Computed values

Formula	Space group	Case	Functional	Remark	Result
CsGaH4(100) surface	#62	t_film = 4.9 Å	PBEsol+SOC	doubtful: it includes the strain energy of another functional's geometry	surface energy 0.11 J/m²
Cu3Au-type TiPt3	-	-	PBEsol	-	density of states within about 0.4 eV of the Fermi level 0.758 states/eV per atom
HgZn3SSe3	#1	I incorporated on the Se sublattice (next to 4 Zn), 1-in-12 replacement	r2SCAN	-	calculated widest gap near the Fermi level 0.916 eV; calculated gap between filled and empty levels 0.000 eV
Zr2FePd	#123	-	r2SCAN	-	formation energy -0.38 eV per atom
ZrGa2Al3	-	(001) slab, ca. 12 Å thick, in the ordered crystal's own setting, outermost Al sites occupied by Ge	PBEsol	-	mean distance to the nearest neighbour 2.647 Å; height between the outermost atoms 10.24 Å; distance from a replaced site to the nearest atom of the rest of the film 2.535 Å
Cd4SeTe3	#6	neutral Cd-site vacancy (site 8 of 8), periodic cell with 32 atoms	r2SCAN	-	mean outward shift of the defect site's first shell of neighbours -0.247 Å; largest shift of a host atom 0.346 Å
MgCu2Se2(11-20) surface	#166	t_film = 7.8 Å	HSE06	-	surface energy 0.44 J/m²
In4N3As	#25	-	r2SCAN+SOC	-	density of states within about 0.4 eV of the Fermi level 0.067 states/eV per atom
HfTe	#129	-	r2SCAN+rVV10	-	bulk modulus 54 GPa
HfZrTa2Si2	-	(100) slab, roughly 8 angstroms thick	PBEsol	-	lattice constant a 3.807 Å; lattice constant b 14.55 Å; mean distance to the nearest neighbour 2.690 Å; height between the outermost atoms 6.039 Å
Pd8AuIn2	#71	-	PBEsol	-	density of states within about 0.4 eV of the Fermi level 0.674 states/eV per atom
nickel disilicide (NiSi2)	#225	Re incorporated on the Si sublattice, 1-in-32 replacement	HSE06	-	density of states within about 0.4 eV of the Fermi level 0.244 states/eV per atom
Sc3HfC2S2	#156	neutral S-site vacancy (next to 6 Sc), periodic cell with 32 atoms	MS-PBEl	-	density of states within about 0.4 eV of the Fermi level 0.315 states/eV per atom
Ga16BiSe15	#156	-	r2SCAN+D3(BJ)	-	lattice constant a 7.544 Å; lattice constant c 16.23 Å
CaHgBr2(11-20) surface	#166	t_film = 6.2 Å	PBEsol	-	ionization potential 5.46 eV
Pd7Cu5	-	(100) slab, approximately 7 Å in thickness, {10-10}-oriented in the parent hexagonal frame, zinc in place of the outermost copper	PBEsol	-	work function 5.04 eV
beta-zinc oxalate	-	Ag incorporated on the Zn sublattice, 1-in-4 replacement	rVV10	-	substitution energy 3.24 eV
LaPdAs	P63/mmc	(11-20) surface, 8.7 Å film	r2SCAN	-	electron affinity 3.21 eV
YAu	-	(100) slab, around 11 angstroms thick, outermost gold swapped out for palladium	BEEF-vdW	-	work function 3.61 eV
CaMgF4	I41md	-	GAM	-	volume 13.8 Å³ per atom
IrPt2S6	#12	two-dimensional structure, 2-layer	HSE06+D3(BJ)	-	work function 6.57 eV
VMoN2(11-20) surface	#187	t_film = 5.6 Å	PBEsol	-	surface energy 2.94 J/m²
Li2UN2(11-20) surface	#164	t_film = 3.4 Å	PBEsol+D4	-	net magnetic moment 0.36 μB per atom
Sc6Zn5Sn	Cmmm	(010) surface, 14.2 Å film	r2SCAN	-	surface energy 1.50 J/m²